| Formula | Symmetry | Case | Method | Result |
|---|---|---|---|---|
| UAsSb | No. 129 | La atom occupying a U lattice site, sublattice concentration 1/8 | LDA | DOS within ~0.4 eV of EF 1.829 states/eV per atom; electron spin polarization in an energy window around EF 9.88 %; net spin magnetization integrated over the cell 1.826 μB; largest atomic spin magnetic moment 1.598 μB |
| titanium aluminum carbide 312 MAX phase | - | Au atom occupying an Al lattice site, 25% Au doping | PBEsol+SOC | DOS within ~0.4 eV of EF 0.382 states/eV per atom |
| LiBa3Ta2O9 | No. 164 | Ru atom occupying a Ta lattice site, sublattice concentration 1/6 | BEEF-vdW | DOS within ~0.4 eV of EF 0.425 states/eV per atom |
| PtPd2Ni5Si4 | No. 6 | - | vdW-DF-cx | DOS within ~0.4 eV of EF 0.270 states/eV per atom |
| V3Rh5 | No. 38 | - | HSE06 | DOS within ~0.4 eV of EF 0.677 states/eV per atom |
| InGaNAs | No. 8 | neutral interstitial O atom, 32-site supercell | r2SCAN | DOS within ~0.4 eV of EF 0.098 states/eV per atom |
| La6In2CO | Fm-3m | B substituting for C, 1 in 4 | HSE06 | DOS within ~0.4 eV of EF 0.408 states/eV per atom |
| Hg2NbF6 | No. 162 | - | OFR2 | DOS within ~0.4 eV of EF 0.093 states/eV per atom |
| Sr2Zn4AlSn3 | No. 21 | In atom occupying a Zn lattice site (site 2 of 3), sublattice concentration 1/12 | r2SCAN | DOS within ~0.4 eV of EF 0.222 states/eV per atom |
| Nb3In | Pm-3n | Hg substituting for In, 1 in 8 | OFR2 | DOS within ~0.4 eV of EF 1.282 states/eV per atom |
| ScRu2Ge2 | No. 139 | - | HSE03 | DOS within ~0.4 eV of EF 0.409 states/eV per atom |
| CaScAu4Al2 | No. 166 | Sn atom occupying an Al lattice site, sublattice concentration 1/8 | r2SCAN | DOS within ~0.4 eV of EF 0.370 states/eV per atom |